Computed values

* Al4CO4 in Cc, interstitial He: r2SCAN meta-GGA single-atom helium binding energy in the host -0.50 eV, relaxation volume of one He interstitial 2.8 Å3, difference in total cell magnetic moment (with minus without one interstitial He atom) 0.00 Bohr magnetons
* Hf2ZrO6 in P42/mnm, interstitial He: r2SCAN meta-GGA single-atom helium binding energy in the host -1.46 eV, relaxation volume of one He interstitial 1.4 Å3, difference in total cell magnetic moment (with minus without one interstitial He atom) 0.00 Bohr magnetons
* rutile-type zirconia in P4$_2$/mnm, He interstitial (He$_{i}$): r2SCAN meta-GGA (remark: in a cell of 12 atoms) single-atom helium binding energy in the host -1.34 eV, relaxation volume of one He interstitial 1.2 Å3
* gamma-pentaniobium trisilicide, He interstitial (He$_{i}$): r2SCAN meta-GGA single-atom helium binding energy in the host -2.06 eV, relaxation volume of one He interstitial 3.8 Å3, difference in total cell magnetic moment (with minus without one interstitial He atom) 0.00 Bohr magnetons
* BeAl$_4$B$_2$O$_{10}$ in P2$_1$/c, He interstitial (He$_{i}$): r2SCAN meta-GGA single-atom helium binding energy in the host -2.40 eV, relaxation volume of one He interstitial 5.8 Å3, difference in total cell magnetic moment (with minus without one interstitial He atom) 0.00 Bohr magnetons
* Hf$_9$N$_{10}$ in C2/m, He interstitial (He$_{i}$): r2SCAN meta-GGA single-atom helium binding energy in the host -0.73 eV, relaxation volume of one He interstitial 1.7 Å3, difference in total cell magnetic moment (with minus without one interstitial He atom) 0.00 Bohr magnetons
* Sc$_4$Si$_3$ in I$\bar{4}$3d, He interstitial (He$_{i}$): r2SCAN meta-GGA single-atom helium binding energy in the host -2.06 eV, relaxation volume of one He interstitial 6.1 Å3, difference in total cell magnetic moment (with minus without one interstitial He atom) 0.00 Bohr magnetons
* lanthanum zirconate (La$_2$Zr$_2$O$_7$) in Fd$\bar{3}$m, He interstitial (He$_{i}$): r2SCAN meta-GGA single-atom helium binding energy in the host -0.89 eV, relaxation volume of one He interstitial 2.5 Å3, difference in total cell magnetic moment (with minus without one interstitial He atom) 0.00 Bohr magnetons
* Sc$_3$CuZn$_2$N in Fd$\bar{3}$m, He interstitial (He$_{i}$): r2SCAN meta-GGA single-atom helium binding energy in the host -1.53 eV, relaxation volume of one He interstitial 2.2 Å3, difference in total cell magnetic moment (with minus without one interstitial He atom) -2.75 Bohr magnetons
* La$_6$Ce$_3$N$_{10}$ in R3m, He interstitial (He$_{i}$): r2SCAN meta-GGA single-atom helium binding energy in the host -1.18 eV, relaxation volume of one He interstitial 2.9 Å3, difference in total cell magnetic moment (with minus without one interstitial He atom) 0.00 Bohr magnetons
* Sc$_5$Ta$_2$N$_8$ in C2/m, He interstitial (He$_{i}$): r2SCAN meta-GGA single-atom helium binding energy in the host -0.66 eV, relaxation volume of one He interstitial 1.8 Å3, difference in total cell magnetic moment (with minus without one interstitial He atom) 0.00 Bohr magnetons
* Nb3SeS3 in P63/m, interstitial He: r2SCAN+rVV10 single-atom helium binding energy in the host 0.04 eV, relaxation volume of one He interstitial -0.2 Å3, difference in total cell magnetic moment (with minus without one interstitial He atom) 0.00 Bohr magnetons
* BaHf$_{12}$P$_{15}$ in P$\bar{6}$2m, He interstitial (He$_{i}$): r2SCAN meta-GGA (remark: in a cell of 28 atoms) single-atom helium binding energy in the host -0.09 eV, relaxation volume of one He interstitial 2.3 Å3
* ScHf$_6$TiN$_{10}$ in Cm, He interstitial (He$_{i}$): r2SCAN meta-GGA single-atom helium binding energy in the host -2.05 eV, relaxation volume of one He interstitial 7.0 Å3, difference in total cell magnetic moment (with minus without one interstitial He atom) 0.00 Bohr magnetons
* Sc$_3$Co$_2$Al in Fd$\bar{3}$m, He interstitial (He$_{i}$): r2SCAN meta-GGA single-atom helium binding energy in the host -1.24 eV, relaxation volume of one He interstitial 9.5 Å3, difference in total cell magnetic moment (with minus without one interstitial He atom) 1.18 Bohr magnetons
* Ta$_2$PdAl$_3$ in P6$_3$/mmc, He interstitial (He$_{i}$): r2SCAN meta-GGA (remark: in a cell of 12 atoms) single-atom helium binding energy in the host -4.00 eV, relaxation volume of one He interstitial 7.9 Å3